DFT results

When BCaNRu (space group P4/nmm) is calculated with HSEsol, the DOS near EF (about ±0.2 eV) is 0.402 states/eV per atom.

When a (100) slab of Co₂Hf₂Ir (thickness t ≈ 10 Å (ordered-cell indices)) is calculated with HSEsol, the DOS near EF (about ±0.2 eV) is 0.447 states/eV per atom, the DOS spin polarization near EF is 15.85 % and the largest local magnetic moment (spin contribution) is 2.099 Bohr magnetons.

We ran r2SCAN+SOC on a (100) slab of RuSi₃Th (space group I4mm) (4.2 Å thick film) and found that its DOS near EF (about ±0.2 eV) is 0.599 states/eV per atom.

We ran r2SCAN+SOC on a two-dimensional crystal of Ge₂S₃Sb (space group P2₁/m) (2 ML) and found that its DOS near EF (about ±0.2 eV) is 0.155 states/eV per atom.

When the (110) surface of Pd2AuZn (space group Fm-3m) (11.0 Å film) is calculated with HSE03, the DOS near EF (about ±0.2 eV) is 0.199 states/eV per atom.

We ran HISS on a (110) slab of AlMoNiTa (space group F4̄3m) (6.5 Å thick film) and found that its DOS near EF (about ±0.2 eV) is 0.413 states/eV per atom.

We ran r2SCAN+rVV10 on a (001) slab of Ba₂MnO₄ (space group I4/mmm) (13.1 Å thick film) (remark: not the ground state) and found that its DOS near EF (about ±0.2 eV) is 0.132 states/eV per atom, its DOS spin polarization near EF is 86.48 % and its largest local magnetic moment (spin contribution) is 2.598 Bohr magnetons.

When Bi₂Hg (space group P3̄m1) is calculated with PBEsol (remark: doubtful: it relaxed to a cell whose proportions differ from the given one's by over 8%), the DOS near EF (about ±0.2 eV) is 0.362 states/eV per atom and the Fermi-surface average of vF is 7.578 10⁵ m/s.

When the (110) surface of Mn2Ag2AsS6 (space group C2/m) (10.1 Å film) is calculated with PBEsol (remark: not the ground state), the DOS near EF (about ±0.2 eV) is 0.270 states/eV per atom, the DOS spin polarization near EF is 2.11 % and the largest local magnetic moment (spin contribution) is 3.102 Bohr magnetons.

We ran HSE06 on a (101̄0) slab of Cu₄Pd₇Ti (space group P3̄m1) (11.1 Å thick film) (remark: doubtful: the cell's symmetry or starting geometry may have kept it from a lower structure) and found that its DOS near EF (about ±0.2 eV) is 0.314 states/eV per atom.

When a (110) slab of Ga₂In₃Te₅ (space group I4/mmm) (9.1 Å thick film) is calculated with r2SCAN+SOC (remark: doubtful), the DOS near EF (about ±0.2 eV) is 0.400 states/eV per atom.

We ran PBEsol on a (112̄0) slab of Cs₂FeH₆Na (space group P3̄m1) (6.2 Å thick film) and found that its DOS near EF (about ±0.2 eV) is 0.602 states/eV per atom, its DOS spin polarization near EF is -100 % and its largest local magnetic moment (spin contribution) is 0.877 Bohr magnetons.